Computed values

splitting of chemisorbed AlI2 into adsorbed AlI and an iodine adatom on Al-terminated θ-CuAl2(001) by rev-vdW-DF2 => Al–I distance in the transition state, breaking bond 3.37 Å, absolute value of the transition-state imaginary frequency, frozen slab 26 cm^-1, q_Bader(ads) at the TS -0.96 e, ZPE difference between transition state and initial state -0.02 eV
AlFI2(ads) → AlFI(ads) + I(ads) on Al-terminated Al3Ti(110) by rev-vdW-DF2 => Al–I distance in the transition state, breaking bond 3.38 Å, absolute value of the transition-state imaginary frequency, frozen slab 23 cm^-1, q_Bader(ads) at the TS -1.33 e, ZPE difference between transition state and initial state -0.01 eV